MS1 predicts that Mg₇ReC₁₂ in C2/m, no. 12 (pair in the close arrangement) (remark: doubtful: it includes the strain energy of another functional's geometry) has an interaction energy of the pair (negative for attraction) of -0.994 eV.

MS1 gives Mo2Zn in P-3m1 (remark: doubtful: it includes the strain energy of another functional's geometry) a formation energy of 0.09 eV/atom.